First-principles data

tetrarooseveltite (bismuth orthoarsenate) by r²SCAN => shortest As–O distance 1.70 angstrom, shortest Bi–O distance 2.42 angstrom
monoclinic Ga$_{2}$V$_{3}$O$_{8}$ in #15 by r2SCAN+U => shortest Ga–O distance 1.83 angstrom, shortest V–O distance 1.88 angstrom
NiAs-type niobium(II) sulfide by r²SCAN => shortest Nb–S distance 2.52 angstrom
monoclinic NaNd$_{2}$RuO$_{6}$ in #14 by r²SCAN => shortest Ru–O distance 1.95 angstrom, shortest Na–O distance 2.25 angstrom, shortest Nd–O distance 2.34 angstrom
half-Heusler ScRhTe by r²SCAN => shortest Rh–Te distance 2.72 angstrom, shortest Sc–Rh distance 2.72 angstrom
orthorhombic SrMn$_{3}$(PO$_{4}$)$_{3}$ in #74 by r2SCAN+U => shortest P–O distance 1.52 angstrom, shortest Mn–O distance 1.94 angstrom, shortest Sr–O distance 2.66 angstrom
wadsleyite (dimagnesium silicate) in #74 by r²SCAN => shortest Si–O distance 1.64 angstrom, shortest Mg–O distance 2.02 angstrom
Zn2SnO4 in Cmmm by r²SCAN => shortest Zn–O distance 1.90 angstrom, shortest Sn–O distance 2.00 angstrom
CdI2-type vanadous chloride in #164 by r2SCAN+U+rVV10 => shortest V–Cl distance 2.49 angstrom
monoclinic ammonium trifluoroberyllate in #14 by r2SCAN+rVV10 => shortest N–H distance 1.02 angstrom, shortest Be–F distance 1.50 angstrom
monoclinic potassium tetratitanate in #12 by r²SCAN => shortest Ti–O distance 1.71 angstrom, shortest K–O distance 2.68 angstrom
cubic ordered Mg$_{0.25}$Zn$_{0.75}$S in #215 by r²SCAN => shortest Zn–S distance 2.34 angstrom, shortest Mg–S distance 2.42 angstrom